Calculated properties

compound, symmetry, case, theory, remark, result
bulk MnCl2, R-3m, etch reaction MnCl2(s) + 2 CH3COOH(g) → Mn(CH3COO)2(g) + 2 HCl(g), r2SCAN+rVV10, -, overall reaction energy per atom removed 2.61 eV
alpha-GaN, -, "osmium-on-gallium substitution (OsGa), charge 0, spin 1/2, about Cs symmetry, nucleus: Ga with 4 N at 1.94 to 1.97 Å, 3.32 Å from the atom with the most spin, mean of 2 alike", hybrid DFT (HSE06), -, quadrupole coupling eQVzz/h of ⁶⁹Ga 5.82 MHz; field-gradient asymmetry η 0.14; net spin on the atom (in its Voronoi cell) 0.004 electrons; net s spin on the atom (in its PAW sphere) 0.002 electrons; net p spin on the atom (in its PAW sphere) 0.002 electrons
the aqueous cleavage of the Si-N bond of Si(OH)3-N(SiH3)2 (a cluster model of silicon nitride) by H2O2 (keeping its O-O bond), -, "3 further explicit waters, etchant at 1 mol/L, associative path", ωB97M-V/SMD//B3LYP-D4, this method missed its lab check; the change with temperature is unreliable; ωB97M-V's Si-N barriers are far below those from measured etch rates, "Gibbs energy barrier at 80 °C (largest rise from the reactants or any minimum reached first) 114.9 kJ/mol; log10 of the Eyring rate per bond in s⁻¹ (80 °C, 1 mol/L of etchant) -4.1"
clean Si-Co-Si trilayer-terminated CoSi2(111), -, "C atom (bonded to H, 2 C and Pt; one of 3 alike) of intact adsorbed Pt(MeCp)Me3, at a coverage of 0.91/nm²", PBEsol ΔSCF on r2SCAN+rVV10 geometries, not checked against measurements, "core-level C 1s binding-energy shift (relative to C bonded to H, 2 C and Pt in gaseous Pt(MeCp)Me3, a mean over 3 such atoms, after adding the adsorbate-free surface's work function) -0.29 eV"
hydroxylated (101) face of α-cristobalite SiO2 with 4.9 OH nm⁻² present as single silanols, -, "band of the Si-O stretch of OH bonded to Si and Zr (one mode per cell) at the reacting site after the step O-SiMe3* + ZrCl4 → O-ZrCl3* + SiMe3Cl (earlier: SiMe3(NMe2) binds at O-H and loses NMe2 as HNMe2), 1.6 nm² surface cell", rev-vdW-DF2, "not checked against measurements; the product may have lower forms; less sure, as it couples to atoms that were held", "infrared intensity (per cell, field normal to the surface) 26 km/mol"
La2Si2O7 (amorphous), -, "reaction Si-O + H2S → Si-SH + H-O of one molecule with one Si-O bond, scission of a representative 1.66 Å bond, with 4 O around the attacked silicon and 2 Si subtending 118° at the leaving oxygen", r2SCAN+rVV10, this method missed its lab check on reaction energies; a learned potential made the glass; other bonds change too; the search is unsure in glasses with a metal, "free energy of reaction (each gas at 1 bar, 25 °C) 2.36 eV; free energy of reaction (each gas at 1 bar, 400 °C) 3.00 eV; free energy of reaction (each gas at 1 bar, 900 °C) 3.82 eV"
alpha-Al2O3, R-3c, "F on O's site next to F on O's site, charge -1, spin 1/2, about C1 symmetry, nucleus: O with 4 Al at 1.80 to 2.06 Å, 2.97 Å from the atom with the most spin", r2SCAN on HSE06 geometries, this charge is never the stable one; in a test radical the isotropic part was over 25% off the all-electron value, isotropic ¹⁷O hyperfine coupling a -88.4 MHz; axial ¹⁷O hyperfine coupling b (A∥ = a + 2b) -8.26 MHz
Nd-doped polar orthorhombic HfO2 (Pca2₁) with Nd on 6.25% of cation sites and charge-compensating vacancies on 1.56% of O sites, -, "film constrained in plane to the (001) net of the polar phase, biaxially strained by -2%, own lowest-energy orientation, alloy modeled by one Hf30Nd2O63 SQS", HSE06 on r2SCAN+rVV10 geometries, not checked against measurements, energy relative to the polar Pca21 film -33.5 meV per formula unit